4H-SiC, Na dopant on a Si site (Na_Si), lattice site of multiplicity 2 and Wyckoff letter a, bonded to 4 C, bond lengths averaging 1.88 Å; DD-RSH-CAM; FWHM at 300 K of the luminescence from electron capture by a centre of charge 0 0.40 eV
one F atom replacing one O atom in amorphous In-Ga oxide (In:Ga atomic ratio 3:1), oxygen position formerly bound to one gallium (1.93 Å) and three indium atoms (2.14, 2.16, 2.27 Å); DFT-r2SCAN (remark: a learned potential made the glass; not checked against measurements; one site in one model; in a larger cell the conduction band may take its electrons); (+1/-1) thermodynamic transition level below the conduction band edge -1.39 eV
gaseous IrH(PF3)2⁻, doublet, anion of: hydridobis(trifluorophosphine)iridium; ωB97X-D3(BJ); r(Ir-H) 1.685 angstrom; minimum Ir–P distance between central atom and ligand 2.097 angstrom; maximum centre-to-ligand Ir–P distance 2.141 angstrom; smallest ∠(H–Ir–P) 94 deg; θ_max(H–Ir–P) 165 deg; θ_P-Ir-P 100 deg
amorphous InGaZnO4 of low density (5.53 g/cm³), In atom (bonded to 4 O; to 5 O without the defect; 2.54 Å from the defect) at interstitial H (charge -1; as a hydroxyl; nearest metals Zn at 2.4 Å, Ga at 2.5 Å, In at 2.5 Å, In at 2.8 Å and Ga at 3.2 Å); HSE06 on r²SCAN geometries (remark: such values missed their lab check, which had only other elements; a learned potential made the glass; metals trap two of the electrons, and in HSE06 such forms are almost never as stable as charge +1; includes a lasting rearrangement of the glass; the sign means little, as η is near 1); ¹¹⁵In NMR quadrupolar coupling parameter C_Q 270 MHz
gas-phase dissociative electron attachment e⁻ + c-Si6H12 → H11Si6 (SMILES [SiH]1[SiH2][SiH2][SiH2][SiH2][SiH2]1) + H⁻, parent molecule: cyclohexasilane; B2GP-PLYP-D3(BJ)//ωB97X-D3(BJ) (remark: not checked against measurements); thermochemical threshold at 0 K 3.00 eV
one N atom replacing one O atom in amorphous In-Zn oxide (In:Zn atomic ratio 5:1), original O-site coordination: 1 Zn + 2 In at 1.90, 2.09 and 2.22 Å, respectively; DD-PBE0 (remark: a learned potential made the glass; not checked against measurements, and a related check on crystals missed; a single hole may be bound too weakly; one site in one model); (+1/0) thermodynamic transition level below the conduction band edge 0.12 eV; (0/-1) thermodynamic transition level below the conduction band edge -0.11 eV; (+1/0) thermodynamic transition level above the valence band edge 2.54 eV; (0/-1) thermodynamic transition level above the valence band edge 2.76 eV
MgAu2Ga [P63/mmc], relaxed using the r2SCAN functional; r²SCAN + spin-orbit coupling + Boltzmann transport with a constant mean free path (remark: the same calculation in r2SCAN missed its lab check; so anisotropic that a polycrystal's value can lie far from the mean); normal Hall coefficient at 295 K (low field along a, negative for n-type conduction) 4.26 ×10⁻¹⁰ m³/C; ordinary part of the weak-field Hall coefficient at 295 K for H//c (R_H < 0 if electron-like) 1.13 ×10⁻¹⁰ m³/C; direction-averaged initial slope dρ_H/dB of the ordinary Hall resistivity at 295 K (negative if electron-like) 3.22 ×10⁻¹⁰ m³/C
W(110) with 8.0 F per nm² on its terrace, etch step *WOF2 + *F → WOF3(g) (the W is an adatom, and takes F from the terrace), 1.13 nm² cell; RPBE//r²SCAN+rVV10 (remark: not checked against measurements; a higher saddle may lie on the way; the open-shell product is less sure; the saddle may be that of another motion); effective barrier including desorption, defined as the largest rise from any state to a later state 2.29 eV
α-quartz SiO2(0001) with 9.7 geminal silanols per nm², ordered monolayer of the silanetriol C12H28O3Si (O-H* + R-Si(OH)3 → O-Si(OH)2R* + H2O, R = dodecyl), 3.25 molecules per nm², 2 per cell; rev-vdW-DF2 (remark: this kind of calculation missed its lab check; the silanes aren't cross-linked); height of the monolayer's topmost atom above that of the uncoated surface, excluding hydrogen atoms 11.1 angstrom
insertion channel of the gas-phase SiF2 + NbCl5 reaction leading to Nb(SiClF2)Cl4; ωB97M-V//ωB97X-D3(BJ) (remark: this method missed its lab check on transition metals' reaction enthalpies); molar reaction enthalpy Δ_rH at T = 298 K -131.3 kJ/mol; ΔG_rxn (100 °C, 1 bar) -70.1 kJ/mol; ΔG_rxn (200 °C, 1 bar) -53.1 kJ/mol; ΔG_rxn (300 °C, 1 bar) -36.2 kJ/mol; ΔG_rxn (400 °C, 1 bar) -19.5 kJ/mol
the gas-phase dissociative ionization e⁻ + Zn(OMe) → Zn + OCH3⁺ (rearranged) + 2 e⁻; PBE0-D3(BJ)//ωB97X-D3(BJ) (remark: not checked against measurements); thermochemical threshold at 0 K 8.45 eV
dissociation of adsorbed SiH2I2 into adsorbed SiH2I and I on Mo(110); harmonic transition-state theory on r²SCAN+rVV10//rev-vdW-DF2 (remark: the same calculation in rev-vdW-DF2 missed its lab check on barriers; it probably has a faster way to split; no saddle, as the path falls straight to the products; a reactant or product has no intact minimum; further bonds break past the saddle); log10 of the reverse reaction rate per site in s⁻¹ at unit coverages and 300 °C 9.0